Computed values

crystal	space group	system	theory	remark	result
a 4-atom Mg cluster on bare cubic TaN(100), distorted	-	lowest form found, unreacted with the surface	RPBE	the same calculation in r2SCAN+rVV10 missed its lab check; a larger cell may hold a lower, longer shape; a soft, vacancy-free slab, unlike the real crystal	binding energy per atom against isolated adatoms (positive if bound) 0.37 eV; energy to detach one atom as an isolated adatom 0.35 eV; energy per atom relative to the bulk metal 0.29 eV; binding energy per atom against free atoms (positive if bound) 1.05 eV; energy to split into adsorbed clusters of 2 and 2 atoms 0.42 eV
In in place of one Si atom in the top plane of the Si-terminated MnP-type RhSi(011) surface	-	axes b < a < c	RPBE on rescaled rev-vdW-DF2 geometries	the same calculation in rev-vdW-DF2 missed its lab check on pure metals	substitution energy (In taken from gaseous InH3 minus 3/2 H2, Si returned to solid Si) -1.17 eV; segregation energy (from the like site 4.2 Å deep, negative if this site is favored) -1.60 eV
Zr-substituted perovskite SrTiO3 (1 Zr on Ti sites per 4 formula units)	-	stress-free, space group P1, pseudocubic axes a ≤ b ≤ c	DFT (LDA)	the same calculation in r2SCAN+rVV10 missed its lab check; the cell is polar, so this may be a frozen ferroelectric's response; omits the quantum motion that keeps real SrTiO3 non-polar	soft-mode frequency along a 35 cm-1; soft-mode frequency along b 84 cm-1; soft-mode frequency along c 45 cm-1; soft-mode share of the ionic permittivity along a 0.33; soft-mode share of the ionic permittivity along b 0.75; soft-mode share of the ionic permittivity along c 0.15
gas-phase ion-pair formation e⁻ + Al(OiPr) → Al⁺ + OiPr⁻ + e⁻	-	-	r2SCAN-D4//ωB97X-D3(BJ)	not checked against measurements	thermochemical threshold energy at 0 K 9.37 eV
the reaction SiFI2* → SiI2* + F* on Si-terminated hexagonal MoSi2(10-11)	-	-	harmonic transition-state theory on optB88-vdW//rev-vdW-DF2	the same calculation in rev-vdW-DF2 missed its lab check on barriers; an adsorbate has partly split	log10 of the forward rate constant in s⁻¹ (200 °C) 5.1; log10 of the forward rate constant in s⁻¹ (300 °C) 6.4; log10 of the forward rate constant in s⁻¹ (400 °C) 7.3
hcp-Ru STGB (11-21)[1-100] with Ti solute	-	one solute atom per 0.84 nm²	DFT-r2SCAN	this method missed its lab check	segregation energy from a substitutional site in bulk Ru (negative if bound) (most stable site) -0.43 eV
gaseous Ru(C6H6)	-	name: (benzene)ruthenium	r2SCAN-D4//ωB97X-D3(BJ)	not checked against measurements	vertical ionization energy 6.37 eV; adiabatic ionization energy 6.33 eV; vertical electron affinity 0.59 eV; adiabatic electron affinity 0.65 eV; anion vertical detachment energy 0.60 eV
a single Mo adatom on W(110) with Al in a quarter of its top layer	-	-	transition-state theory on PBEsol with r2SCAN+rVV10's prefactor	not checked against measurements; the added element's arrangement is assumed	rate per path of hopping in the easiest direction (25 °C) 3e-15 s⁻¹; rate per path of hopping in the easiest direction (100 °C) 8.5e-10 s⁻¹; rate per path of hopping in the easiest direction (250 °C) 0.0014 s⁻¹; rate per path of hopping in the easiest direction (400 °C) 3.9 s⁻¹
wurtzite GaN with Ca on 25% of the cation sites and Ge on 25% of the cation sites	-	stress-free, one quasi-random Ga24Ca12Ge12N48 cell	DFT-HSE06	not checked against measurements	longitudinal sound speed along c at open circuit 7.13 km/s
Ga1 N1	-	gallium-site boron (BGa), charge 0, C3v symmetry, local vibrational mode: the 3rd highest of 4, 2-fold degenerate, in a phonon gap	DFT-r2SCAN	-	share of the mode's kinetic energy (on the defect's B) 0.23; share of the mode's kinetic energy (on an N 1.66 Å from the defect's B, the higher in share of 2 such) 0.17; share of the mode's kinetic energy (on an N 1.66 Å from the defect's B, the lower in share of 2 such) 0.16; share of the mode's kinetic energy (on an N 1.67 Å from the defect's B) 0.14; share of the mode's kinetic energy (on an N 1.68 Å from the defect's B) 0.11
a-In-Ga-O (cation ratio In:Ga = 1:2)	-	Ga atom (bonded to 5 O; 2.44 Å from the defect) at an O vacancy holding two H (charge +2; as one H on metal and a hydroxyl; the missing O was bonded to 4 Ga; nearest metals Ga at 1.8 Å, Ga at 2.0 Å, Ga at 2.2 Å, Ga at 2.2 Å and Ga at 3.3 Å)	HSE06 on r2SCAN geometries	such values missed their lab check; a learned potential made the glass	quadrupole coupling C_Q of ⁷¹Ga 18.8 MHz
amorphous 1:3:6 indium-gallium-zinc oxide	-	O atom (bonded to 1 In, 1 Ga and 2 Zn; 2.72 Å from the defect) at an O vacancy (charge 0; the missing O was bonded to 1 In, 1 Ga and 2 Zn; nearest metals Ga at 1.7 Å, Zn at 1.7 Å, Zn at 1.9 Å, In at 2.8 Å and Ga at 3.5 Å)	LAK on r2SCAN geometries	such values missed their lab check; a learned potential made the glass	quadrupole coupling C_Q of ¹⁷O -2.36 MHz
gas-phase dissociative electron attachment e⁻ + C6H5I → Ph + I⁻	-	parent molecule: iodobenzene	PBE0-D3(BJ)//ωB97X-D3(BJ)	not checked against measurements	thermochemical threshold energy at 0 K -0.11 eV
the aqueous equilibrium [GeF(OH)4]⁻ + H2O ⇌ [GeF(OH)5]²⁻ + H⁺	-	-	ωB97M-V/C-PCM//B3LYP-D4 with no outer waters and a literature proton hydration energy	the same calculation in ωB97M-V/SMD missed its lab check	pKa at 25 °C 22.8
the reaction CH2C(O)CHC(O)O* → CH2C(CH)O* + CO2* on Cu(111)	-	-	r2SCAN+rVV10//rev-vdW-DF2	not checked against measurements	reaction energy (each species adsorbed separately) 0.98 eV
H/Si(111) with one H atop every surface Si atom	-	recoil ejection of SiH from the surface, kick 25° from the outward normal at a random open azimuth to the group SiH as a whole, which has 3 Si-Si bonds to the surface and whose Si lies 1.50 Å below the highest atom, 1.15 nm² cell at 0 K, one trajectory after a recoil of 10.03 eV	r2SCAN molecular dynamics	-	greatest force pulling the SiH back 4.68 eV/Å; rise of the SiH at the greatest force 1.10 Å; angle of its flight from the normal (as the SiH comes clear) 66 degrees; kinetic energy of its lateral motion (as the SiH comes clear) 1.33 eV; kinetic energy of its rotation and vibration (as the SiH comes clear) 0.13 eV; kinetic energy of the slab (as the SiH comes clear) 0.80 eV
clean (001)-oriented C54 TiSi2 surface	-	Cl atom (in Cl4Ta; bonded to Ta) of reacted TaCl5 (split into Cl4Ta (on Si and Ti) and Cl (on Ti)), coverage 0.64 per nm²	RPBE ΔSCF on r2SCAN+rVV10 geometries	its lab check passed, but had no case like this; the thin slab distorts; the surface is metastable, as it has a lower form; other products may be lower	core-level Cl 2p3/2 binding energy (from the Fermi level, calibrated to one measured line) 198.79 eV
hydroxylated α-Al2O3(0001), with 15.3 bridging OH per nm²	-	band of the O-H stretch of hydrogen-bonded OH bonded to two Al (2 modes per cell) at the reacting site before the step O-H* + MoOCl4 → O-MoOCl3* + HCl, 1.4 nm² cell	r2SCAN+rVV10	-	mean length of the stretching bonds 0.973 Å; Cartesian force constant between the bond's two atoms (along the bond) 43.7 eV/Å²; hydrogen-bond length from H to O 2.08 Å
(CH3)2NNH2 on Rh(111)	-	-	rev-vdW-DF2	this method missed its lab check on binding energies	harmonic free energy of adsorption at 10 Pa (200 °C) -0.32 eV; harmonic free energy of adsorption at 10 Pa (300 °C) -0.05 eV; harmonic free energy of adsorption at 10 Pa (400 °C) 0.22 eV
gas-phase dissociative ionization e⁻ + AlBr3(NCMe) → AlBr2(NCMe)⁺ + Br + 2 e⁻	-	NCMe: acetonitrile	r2SCAN-D4//ωB97X-D3(BJ)	not checked against measurements	thermochemical threshold energy at 0 K 10.19 eV
the second intermediate in the aqueous cleavage of the Si-Si bond of Si(OH)-Si across the dimer of a nine-atom cage cut from Si(100) and capped with H (a cluster model of silicon) by HF	-	3 further explicit waters, etchant at 1 mol/L, associative path; at this point: with the bond broken and a new group on the center	ωB97M-V/SMD//B3LYP-D4	-	intrinsic atomic orbital charge on the central Si 1.13 e; intrinsic atomic orbital charge on the leaving Si -0.43 e; Si-F Wiberg bond order (new bond) 0.62
gaseous Ge(OtBu)4	-	-	PBE0-D3(BJ)	-	dipole moment 0.01 D; HOMO energy -7.69 eV; computed HOMO-LUMO gap 7.43 eV; zero-point energy 1325.8 kJ/mol; standard entropy at 298 K 731 J/(mol K); harmonic wavenumber of the strongest infrared band 992 cm-1
4H-SiC	P63mc	phosphorus–hydrogen complex (P_Si–H_i), 4H polytype, charge +1, spin 1/2, on the hexagonal site of Si, about C3v symmetry, nucleus: Si with 4 C at 1.86 to 1.93 Å, 2.65 Å from the atom with the most spin, mean of 3 alike	DFT-HSE06	this charge is never the stable one; the isotropic part lacks core polarization	isotropic ²⁹Si hyperfine coupling a -42.7 MHz; axial ²⁹Si hyperfine coupling b (A∥ = a + 2b) -1.20 MHz
excess hydrogen atom in a-Pd78Cu6Si16	-	mean over cells, without zero-point energy	DFT-r2SCAN	this method missed its lab check on diffusion barriers; a lowest site has an imaginary mode, so a lower one may exist; a learned potential made the glass	solution energy at the most stable site (per atom, from H2 gas) -0.20 eV